DFT results

compound & system & method & remark & result \\
\hline
(101) face of α-cristobalite (SiO$_2$) bearing 4.9 single silanols (≡Si–OH) per square nanometre & reaction O-AlMeCl* + H2O2 → O-AlCl(OMe)* + H2O (oxidant's insertion; following O-H* + AlMe2Cl → O-AlMeCl* + CH4; the grafted Al is bonded to one O and one OH of the surface), computational cell spanning 1.63 nm^2 & transition-state theory on r2SCAN+rVV10 & not checked against measurements; a higher saddle may lie on the way & log10 of the rate constant (s⁻¹) for reaction from the adsorbed state at 300 °C 3.3; log10 of the rate constant (s⁻¹) for reaction from the adsorbed state at 400 °C 4.7 \\
β-Si$_3$N$_4$(0001) with a mixed termination of 6.0 NH$_2$ nm⁻² and 6.0 NH nm⁻² & etch step (*N)2SiF2 + HF(g) + MeOH(g) → (*N)SiF3 + *NH + CH3OH(g) (HF breaking the Si-N back bond, with MeOH as the proton's relay; once the site has reacted with 1 HF; the site also has a dative bond to *NH2), lateral cell size: 1.50 nm² & transition-state theory on rev-vdW-DF2//r2SCAN+rVV10 & r2SCAN+rVV10 missed its lab check on barriers; a higher saddle may lie on the way; a lower path may exist & log10 of the rate constant in s⁻¹ for reaction from the adsorbed state at 25 °C -9.7; log10 of the rate constant in s⁻¹ for reaction from the adsorbed state at 250 °C 0.1; log10 of the rate constant in s⁻¹ for reaction from the adsorbed state at 600 °C 5.4 \\